Q: What does HSE06 ΔSCF on r²SCAN geometries give for a Ga atom (neighbours O at 1.92, 1.96 and 1.99 Å; H at 1.61 and 1.87 Å; nearest metal Ga at 3.02 Å; 1.61 Å from the defect) at an O vacancy holding two H (charge 0; as two H on metals; the missing O was bonded to 2 Ga and 1 Zn; nearest metals Ga at 1.7 Å, Ga at 1.9 Å, Zn at 2.0 Å, Ga at 3.0 Å and Ga at 3.2 Å) in amorphous Ga-Zn oxide (Ga:Zn = 5:1) (remark: not checked against measurements; a learned potential made the glass)?
A: The XPS chemical shift ΔEb of the Ga 2p level relative to its mean in the defect-free film is 0.14 eV.

Task: estimate the optB88-vdW//rev-vdW-DF2 result for the HfSi(210) surface reaction SiI3OCH3* → SiI2OCH3* + I* (Si-terminated slab, cell edges b < c < a) (remark: the same calculation in rev-vdW-DF2 missed its lab check; an adsorbate has partly split; it probably has a faster way to split).
Answer: reaction barrier measured from the adsorbed reactant 0.08 eV

Q: What does DD-PBE0 on HSE06 geometries give for the tin-hydrogen pair (Sn_Ga–H_i) in wurtzite GaN (charge +1, spin 1/2, about Cs symmetry, nucleus: Ga with 4 N at 1.93 to 1.97 Å, 3.2 Å from the atom with the most spin) (remark: this charge is never the stable one; the isotropic part lacks core polarization)?
A: The isotropic hyperfine parameter a(⁶⁹Ga) is -12.9 MHz and the axial hyperfine coupling constant b of ⁶⁹Ga (with A∥ = a + 2b) is -0.63 MHz.

Q: What does LAK on r²SCAN geometries give for an O atom (bonded to 1 Ga and 3 Zn at 1.84 to 2.08 Å) in amorphous oxide of Ga and Zn in the atomic ratio 1:2 (undefected host, quenched structure no. 3) (remark: such values missed their lab check; a learned potential made the glass)?
A: The NQCC C_Q for ¹⁷O is -3.20 MHz.

Task: estimate the r²SCAN+rVV10 result for the band of the O-H stretch of weakly hydrogen-bonded OH bonded to Si (the higher in wavenumber of 2 such; 4 modes per cell) at the reacting site after the step O-MoOCl3* + H2O → O-MoOCl2(OH)* + HCl (earlier: MoOCl4 binds at O-H and loses Cl as HCl) on α-cristobalite SiO2(101) surface with 4.9 single silanol groups per nm² (1.6 nm² surface cell) (remark: such values missed their lab check in r2SCAN+rVV10; the product may have lower forms).
Answer: mean harmonic wavenumber weighted by IR intensity 3725 cm-1 and harmonic frequency with H replaced by D 2713 cm-1

Q: What does DFT-r2SCAN give for an O atom (bonded to 2 Ga and 1 Zn; to 2 Ga and 2 Zn without the defect; 2.71 Å from the defect) at an O vacancy holding two H (charge 0; as two H on metals; the missing O was bonded to 1 In, 1 Ga and 2 Zn; nearest metals Zn at 1.9 Å, Zn at 2.0 Å, In at 2.2 Å, Ga at 2.3 Å and Ga at 3.6 Å) in amorphous In-Ga-Zn oxide (In:Ga:Zn = 1:4:1) (remark: such values missed their lab check; a learned potential made the glass; includes a lasting rearrangement of the glass)?
A: The NQCC C_Q for ¹⁷O is 5.05 MHz and the quadrupole asymmetry parameter η is 0.59.

Q: What does DFT-r2SCAN give for the vacancy-hydrogen pair (V_As–H_i) in c-BAs (charge +1, C3v symmetry, atom: the defect's H, with 1 B as neighbours)?
A: The ωE (stiffest axis, all other atoms clamped) is 2371 cm-1, the second-highest vibrational wavenumber from the single-atom partial Hessian (all other atoms frozen) is 816 cm-1 and the Einstein-oscillator wavenumber ν̃_E for one atom vibrating along its axis of smallest force constant in an otherwise rigid lattice is 816 cm-1.

Q: What does transition-state theory on rev-vdW-DF2//r²SCAN+rVV10 give for the etch step H2O2(g) → H2O (near the surface, with no covalent bond to it) + O (on the site's own Si and its neighbour Si), with the surface's Si-Si (the named bond) parted (the first reaction of H2O2 near the Si-Si chain bond of (*Si)(*SiH)2SiF) on H-covered Si(110) with one adatom bound to each topmost Si (cell area 1.25 nm²) (remark: r2SCAN+rVV10 missed its lab check on barriers; another bond may react more easily)?
A: The log10 of the reaction rate per free site in s⁻¹ from the gas phase at 1 Torr and 25 °C is -1.4, the log10 of the reaction rate per free site in s⁻¹ from the gas phase at 1 Torr and 250 °C is 0.1, the log10 of the reaction rate per free site in s⁻¹ from the gas phase at 1 Torr and 600 °C is 1.2, the log10 of the elementary-step rate constant in s⁻¹ from the adsorbed state at T = 25 °C is 5.0 and the log10 of the elementary-step rate constant in s⁻¹ from the adsorbed state at T = 250 °C is 8.0.

Q: What does transition-state theory on r²SCAN+rVV10 give for a single Mn atom adsorbed at the B step edge (triangular microfacet) of Ir(111) (remark: this method missed its lab check on barriers)?
A: The hop-over (roll-over) step-descent rate per path at 25 °C is 88000 s⁻¹, the hop-over (roll-over) step-descent rate per path at 100 °C is 2.8e+06 s⁻¹, the hop-over (roll-over) step-descent rate per path at 250 °C is 1.4e+08 s⁻¹ and the hop-over (roll-over) step-descent rate per path at 400 °C is 1.3e+09 s⁻¹.

Q: What does HISS give for H-decorated B_Si near the (001) Si–Si3N4 interface (in the silicon, 9.3 Å away from interface 1) (remark: one site in one model; shallow levels aren't counted)?
A: The stable charge q for EV ≤ EF ≤ EC of Si is 0.00 e.

Task: estimate the PBEsol on HSE06 geometries result for the tin-nitrogen pair (Sn_Hf–N_i) in monoclinic HfO2 (charge +2, spin 1/2, about C1 symmetry, nucleus: Hf with 7 O at 2.02 to 2.26 Å and 1 N at 2.94 Å, 2.94 Å from the atom with the most spin).
Answer: local spin population from Voronoi analysis 0.009 electrons

Q: What does RPBE//rev-vdW-DF2 give for HCOOH* → HCOO* + H* on Mo(321) already carrying 10.8 × 10¹⁴ F adatoms/cm² (supercell area of 1.11 nm²)?
A: The reverse reaction barrier with respect to separately adsorbed products is 1.13 eV and the coverage-induced shift of the transition-state energy from its clean-surface value, both relative to the gas phase is 1.09 eV.

Q: What does DFT-r2SCAN give for Pca2₁ ZrO2 with 3.12% Y on cation sites and 1.56% H on anion sites (zero external stress, single Zr31YO63H SQS cell, concerted ferroelectric switching by O migration across the cation layers via Pbcm) (remark: the same calculation in r2SCAN+rVV10 missed its lab check; real films switch at far lower fields)?
A: The intrinsic coercive field from the maximum slope of the switching path, forward is 14.3 MV/cm and the intrinsic switching field from the maximum slope of the energy path, backward is 14.3 MV/cm.

Task: estimate the RPBE on r²SCAN geometries result for Mo migration by the interstitial mechanism in Ni2Si [Pnma] (axes b < a < c) (remark: not checked against measurements; the whole cell distorts, so it may depend on the cell's size).
Answer: energy barrier for migration parallel to [010] 1.86 eV, barrier to long-range 3D migration 2.16 eV and formation energy of the highest transition state for Mo migration, referenced to bulk Mo 5.23 eV

Task: estimate the LDA on r²SCAN+rVV10 geometries result for a freestanding (100)-oriented film of rocksalt MgO (Fm-3m, 8 cation layers thick) (double-sided adsorption, 4 HF per side per (2×2) cell of 35 Å²) (remark: not checked against measurements; sensitive to the arrangement of H).
Answer: absolute vacuum-level difference between the two surfaces 0.00 eV

Task: estimate the CCSD(T)//ωB97X-D3(BJ) result for the gas-phase formation of SiHCl2N(CH3)2 and H2 from SiH2ClN(CH3)2 and HCl by protonolysis (remark: the same calculation in ωB97M-V missed its lab check on activation energies).
Answer: activation enthalpy ΔH‡ at 298 K for the singlet pathway from isolated reactants 136.2 kJ/mol

Q: What does PBEsol with a finer k-mesh on r²SCAN+rVV10 geometries give for a shorted metal-ferroelectric-metal structure of Pca2_1 ZrO2(111) with Ru(0001) as top and bottom electrodes (6 cation planes thick, hcp Ru strained to fit the film, abrupt single-domain model, polarization counted from cubic fluorite, with 1/2 H added for each outermost cation at its top interface, at the top electrode) (remark: the same calculation in r2SCAN+rVV10 missed its lab check; includes any change in the interface's bonding)?
A: The electron barrier change ΔΦn upon polarization switching (away from the electrode minus toward it) is -0.03 eV.

Q: What does r²SCAN+rVV10 give for an isolated Nb adatom on single-layer WS2 (remark: the adatom is metastable, as it's lower once it enters or rearranges the surface)?
A: The shortest adatom–S bond length at the global-minimum site is 2.40 angstrom, the perpendicular height over the clean surface's highest atom, in the most favorable site is 1.49 angstrom, the Bader charge at the lowest-energy site is 0.98 e and the absolute value of the Hirshfeld-projected spin moment on the adatom, most stable site is 2.90 μ_B.

Task: estimate the DFT-r2SCAN result for a Zn atom (bonded to 4 O; 3.65 Å from the defect) at an O vacancy (charge +2; the missing O was bonded to 1 In, 1 Ga and 1 Zn; nearest metals Ga at 1.8 Å, Zn at 2.1 Å, In at 2.4 Å, Zn at 3.3 Å and In at 3.4 Å) in amorphous mixed oxide of indium, gallium and zinc in the atomic proportions 5:1:3 (remark: such values missed their lab check; a learned potential made the glass).
Answer: ⁶⁷Zn NQCC (C_Q) -29.9 MHz and quadrupole asymmetry parameter η 0.47

Q: What does r²SCAN on r²SCAN+rVV10 geometries give for an F atom (bonded to Si of the surface; one of 2 alike) of reacted CHF3 (split into CHF (on N) and 2 × F (on Si)) on clean (0001) surface of β-Si3N4 (surface coverage 0.67 nm⁻²) (remark: the surface is metastable, as it has a lower form; other products may be lower)?
A: The F Bader charge (ground state) is -0.85 e, the Bader charge on core-ionised F, counting the hole's positive charge is -0.03 e, the adsorbate's uptake of Bader electrons in response to core ionisation (overstates the charge transfer) is 0.21 and the spread of the F 1s initial-state shifts across like atoms (highest minus lowest) is 0.15 eV.

Q: What does RPBE at r²SCAN's lattice give for the chlorine-scandium pair (Cl_O–Sc_Zr) in monoclinic ZrO2 [P21/c] (charge state +2, 3-fold coordinated O site, C1 symmetry)?
A: The d(Cl–O) at the defect is 1.774 angstrom.

Task: estimate the DFT-r2SCAN result for the beryllium-lithium pair (Be_Ga–Li_Ga) in monoclinic Ga2O3 (lowest-energy configuration for each charge state) (remark: not checked against measurements).
Answer: double acceptor level (-1/-2) above Ev 0.72 eV, pressure coefficient of the energy separation from the VBM up to the (-1/-2) level -18 meV/GPa and shift per unit pressure of the (-1/-2) trap depth measured from the conduction band edge, EC − ET 64 meV/GPa

Task: estimate the G0W0@ωB97X-D3(BJ)//ωB97X-D3(BJ) result for gaseous ZnMe(OPh) (name: methyl(phenoxo)zinc) (remark: not checked against measurements).
Answer: ionisation energy of occupied level 14, counted from the highest, degenerate levels grouped 17.5 eV, ionisation energy of occupied level 15, counted from the highest, degenerate levels grouped 17.6 eV, ionisation energy of occupied level 16, counted from the highest, degenerate levels grouped 17.8 eV, ionisation energy of occupied level 17, counted from the highest, degenerate levels grouped 19.2 eV, ionisation energy of occupied level 18, counted from the highest, degenerate levels grouped 19.6 eV and ionisation energy of occupied level 19, counted from the highest, degenerate levels grouped 22.4 eV

Q: What does PBE0-D3(BJ)//ωB97X-D3(BJ) give for gaseous GeCl2(CO) (name: carbonyldichlorogermanium) (remark: not checked against measurements; another form is lower in this method)?
A: The adiabatic electron affinity (optimised anion fragmented but still loosely held together) is 1.43 eV and the vertical detachment energy (VDE) of the anion as a loosely bound fragment complex is 1.75 eV.